DFT results

formula, space group, case, method, substitution energy [eV]
Pt₂Si, P31m, "Sb(Si) (9-fold site), 1/9 substitution", PET-OMAD-S (machine-learned potential), 2.19